Simulation summary

| Crystal | System | Method | Remark | Result |
|---|---|---|---|---|
| amorphous In-Ga-Zn oxide (In:Ga:Zn = 3:1:1) | O atom (bonded to 3 In; 3.39 Å from the defect) at an O vacancy (charge +2; the missing O was bonded to 3 In; nearest metals In at 2.1 Å, In at 2.2 Å, In at 2.3 Å, In at 3.2 Å and In at 3.3 Å) | LAK on r2SCAN geometries | such values missed their lab check; a learned potential made the glass | ¹⁷O NMR quadrupolar coupling parameter C_Q 5.43 MHz |
| amorphous ternary oxide containing indium and zinc in a mole ratio of 5 to 1 | O atom (bonded to 3 In; 1.67 Å from the defect) at interstitial H (charge -1; as a hydroxyl; nearest metals In at 2.4 Å, In at 2.6 Å, In at 2.6 Å, In at 2.9 Å and In at 3.0 Å) | r²SCAN | such values missed their lab check; a learned potential made the glass; it may ionize in a larger cell; metals trap two of the electrons, and in HSE06 such forms are almost never as stable as charge +1; includes a lasting rearrangement of the glass | ¹⁷O NMR quadrupolar coupling parameter C_Q -2.34 MHz; asymmetry η_Q of the quadrupole coupling tensor 0.67 |
| amorphous InGaZnO4 of low density (5.24 g/cm³) | O atom (neighbours Zn at 1.83 Å (which has 3 O), Zn at 1.86 Å (4 O), Zn at 1.91 Å (4 O); 2.89 Å from the defect) at an O vacancy (charge +2; the missing O was bonded to 1 In, 1 Ga and 1 Zn; nearest metals Zn at 2.2 Å, Ga at 3.0 Å, Zn at 3.4 Å, In at 3.4 Å and Zn at 3.4 Å) | r²SCAN | such values missed their lab check; a learned potential made the glass; the structure isn't a minimum in HSE06; includes a lasting rearrangement of the glass | ¹⁷O NMR quadrupolar coupling parameter C_Q 4.51 MHz; asymmetry η_Q of the quadrupole coupling tensor 0.32 |
| amorphous multicomponent oxide with In, Ga and Zn cations in a mole ratio of 1:2:1 | O atom (bonded to 2 In and 1 Ga; 2.76 Å from the defect) at interstitial H (charge -1; as H on metal; nearest metals Zn at 1.7 Å, In at 2.0 Å, In at 2.6 Å, Zn at 3.0 Å and Ga at 3.1 Å) | r²SCAN | such values missed their lab check; a learned potential made the glass; usually not the lowest form at this charge | ¹⁷O NMR quadrupolar coupling parameter C_Q 4.37 MHz; asymmetry η_Q of the quadrupole coupling tensor 0.10 |
| amorphous multicomponent oxide with In, Ga and Zn cations in a mole ratio of 3:1:2 | O atom (bonded to 3 In; 2.84 Å from the defect) at an O vacancy holding one H (charge +1; as H on metal; the missing O was bonded to 2 In, 1 Ga and 1 Zn; nearest metals Zn at 1.8 Å, In at 2.0 Å, In at 2.1 Å, Ga at 2.8 Å and Ga at 3.5 Å) | r²SCAN | such values missed their lab check; a learned potential made the glass | ¹⁷O NMR quadrupolar coupling parameter C_Q 4.83 MHz; asymmetry η_Q of the quadrupole coupling tensor 0.84 |
| amorphous In-Ga-Zn oxide (In:Ga:Zn = 2:1:2) | O atom (bonded to 2 In, 1 Ga and 1 Zn at 1.87 to 2.26 Å), defect-free, quenched sample 3 | r2SCAN with semicore states | such values missed their lab check; a learned potential made the glass | ¹⁷O NMR quadrupolar coupling parameter C_Q 2.97 MHz |
| amorphous In-Ga-Zn oxide (In:Ga:Zn = 10:1:1) | O atom (bonded to 3 In; 3.98 Å from the defect) at an O vacancy holding one H (charge -1; as H on metal; the missing O was bonded to 3 In; nearest metals In at 2.1 Å, In at 2.2 Å, In at 2.3 Å, In at 2.6 Å and In at 3.6 Å) | HSE06 on r2SCAN geometries | such values missed their lab check; a learned potential made the glass; it may ionize in a larger cell; metals trap two of the electrons, and in HSE06 such forms are almost never as stable as charge +1 | ¹⁷O NMR quadrupolar coupling parameter C_Q 5.36 MHz |
| amorphous multicomponent oxide with In, Ga and Zn cations in a mole ratio of 1:1:2 | O atom (bonded to 1 In and 3 Zn at 1.94 to 2.08 Å), quenched, defect-free, sample ID 4 | HSE06 on r2SCAN geometries | such values missed their lab check; a learned potential made the glass | ¹⁷O NMR quadrupolar coupling parameter C_Q -2.41 MHz |